Computed values

[PBE0] stannite Cu2ZnGeSe4 in I-42m, at 4 GPa: theoretical energy band gap = 1.7 eV; vs expt.: Cu2ZnGeSe4 (phase not stated) at ambient pressure: band gap 1.63 eV (direct)
[DFT (r2SCAN)] ZnMg3S3Se in Pm, no. 6: average distance from the Mg site to its 4 nearest neighbors = 2.467 Å
[AM05] Sc3YLu2O9 in P3m1, no. 156: theoretical energy band gap = 3.3 eV
[PBE+D3(BJ)] ScSb3SeTe5 in Pm, no. 6: electron effective mass m* = 0.24 m₀
[MACE-MPA-0 (machine-learned potential)] NbBiK2O6 in Fm-3m, no. 225: incompressibility = 122 GPa
[SCAN] YbReMnSb2 in P3m1, +0.75% uniaxial strain along [0001] (remark: doubtful; 4f moments left out): N(E) within ~0.2 eV of E_F = 0.576 states/eV per atom, degree of spin polarisation around E_F = 44.08 %, largest local magnetic moment (spin contribution) = 3.243 μB
[WC] In3GaO6 in R3, no. 146: electron effective mass m* = 0.14 m₀
[DFT (r2SCAN)] RbCo2As2 in I4/mmm: density = 5.794 g cm⁻³, mean NN distance = 2.530 Å, cell length a = 3.758 Å, cell parameter along the c axis = 14.33 Å, average distance from the Rb site to its 20 nearest neighbors = 3.770 Å